LaBS₃ in C2/m by r²SCAN -> single-crystal elastic constant C44 35.1 GPa, single-crystal elastic constant C55 44.0 GPa, single-crystal elastic constant C66 4.0 GPa, single-crystal elastic constant C15 16.4 GPa, single-crystal elastic constant C25 -0.4 GPa, single-crystal elastic constant C35 14.6 GPa
Fe3ZnC in R-3m by r²SCAN -> average net Bader charge per Fe atom 0.52 e, average net Bader charge per Zn atom -0.05 e, average net Bader charge per C atom -1.50 e
BaMg₂InSn in P4/nmm by r²SCAN -> interband part of Im ε(ω) at a photon energy of 0.5 eV 11, interband part of Im ε(ω) at a photon energy of 0.75 eV 17, interband part of Im ε(ω) at a photon energy of 1 eV 13, interband part of Im ε(ω) at a photon energy of 1.25 eV 12, interband part of Im ε(ω) at a photon energy of 1.5 eV 14, interband part of Im ε(ω) at a photon energy of 2 eV 16
CaCuMg₁₄O₁₆ in P4/mmm by r²SCAN -> in-plane (ab) electron effective mass 9.0 mₑ, electron effective mass along the c axis 3.5 mₑ
Na₄Ca₂SnP₄ in Cc by r2SCAN+rVV10 -> formation energy per atom -0.77 eV atom⁻¹
Ca₃Ag₂Ga₉ in Immm by r²SCAN -> single-crystal elastic constant C11 126 GPa, single-crystal elastic constant C12 52.3 GPa, single-crystal elastic constant C13 34.1 GPa, single-crystal elastic constant C22 113 GPa, single-crystal elastic constant C23 31.5 GPa, single-crystal elastic constant C33 124 GPa
TaNi₅Rh₂ in Pbam by r²SCAN -> formation energy per atom -0.19 eV atom⁻¹
CaSiN₂ in P2₁/c by r²SCAN -> Si 3p orbital occupancy per atom 1.1, normalized first moment of the occupied Si 3p projected density of states about the VBM -4.28 eV, N 2p orbital occupancy per atom 4.6, normalized first moment of the occupied N 2p projected density of states about the VBM -2.52 eV
TlAtCl₄ in Fddd by r2SCAN+rVV10 -> Bader volume averaged over Tl sites 32.1 Å3, Bader volume averaged over At sites 27.9 Å3, Bader volume averaged over Cl sites 31.7 Å3
IrS₂ in C2/m by r²SCAN -> single-crystal elastic constant C11 315 GPa, single-crystal elastic constant C12 97.7 GPa, single-crystal elastic constant C13 96.3 GPa, single-crystal elastic constant C22 277 GPa, single-crystal elastic constant C23 70.6 GPa, single-crystal elastic constant C33 119 GPa
HoB₁₂H₁₂ in C2/c by r²SCAN (remark: 4f levels left out) -> hull distance 0.0 meV/atom, ρ 2.00 g/cc, total magnetization excluding 4f moments 0.00 μB per formula unit
Ba3Sr2Mg2 in R-3m by r²SCAN -> V/N 47.5 Å^3/atom
CaY2AgAu2In3 in Amm2 by r²SCAN -> V/N 23.1 Å^3/atom
IrZn₂ in Cmcm by r²SCAN -> optical absorption per unit volume of a small spherical particle in water between 400 and 700 nm 15 μm²/μm³, optical absorption per unit volume of a small spherical particle in water between 700 and 1350 nm 4.7 μm²/μm³
Sc₂RhAu in P4/mmm by r²SCAN -> average net Bader charge per Sc atom 1.62 e, average net Bader charge per Rh atom -1.70 e, average net Bader charge per Au atom -1.53 e
Sr3Ir2O9 in R-3c by r²SCAN -> maximum sphere-projected spin moment 0.93 Bohr magnetons, altermagnetic stabilisation energy, min E_other − min E_AM -58 meV per magnetic atom
Na₈TiAs₄ in Fd3̄m by r²SCAN -> Ti 3d orbital occupancy per atom 2.8, normalized first moment of the occupied Ti 3d projected density of states about the VBM -1.36 eV, As 4s orbital occupancy per atom 1.7, normalized first moment of the occupied As 4s projected density of states about the VBM -9.37 eV, As 4p orbital occupancy per atom 4.5, normalized first moment of the occupied As 4p projected density of states about the VBM -1.25 eV
C₁₆H₁₁OCl in P1 by r2SCAN+rVV10 -> Bader volume averaged over C sites 10.2 Å3, Bader volume averaged over H sites 6.4 Å3, Bader volume averaged over O sites 18.6 Å3, Bader volume averaged over Cl sites 30.3 Å3
NbMnPd₂ in P4/mmm by r²SCAN (remark: metallic, and in good metals electrons carry most of the heat) -> B/G 2.01, longitudinal wave velocity 5.25 km/s, transverse sound velocity 2.87 km/s, Debye velocity 3.20 km/s, Debye temperature T_D 385 K, theoretical minimum κ_L 1.0 W/m·K
MnPd₇ in Fm3̄m by r2SCAN+SOC -> orbital magnetic moment of manganese with spins along the a axis 0.006 Bohr magnetons
TiGa₃ in I4/mmm by r²SCAN -> minimum Ga–Ga interatomic distance 2.70 angstrom, first-neighbor distance r(Ti–Ga) 2.70 angstrom
Co₂SbTe₃ in Pm by r²SCAN -> formation energy per atom -0.17 eV atom⁻¹
LiCePu₂S₄ in P2/m by r²SCAN -> V_zz(Li) 0.02 ×10²¹ V/m²
CaScHfIr2 in I-4m2 by r²SCAN -> average net Bader charge per Ca atom 1.42 e, average net Bader charge per Sc atom 1.49 e, average net Bader charge per Hf atom 1.41 e, average net Bader charge per Ir atom -2.16 e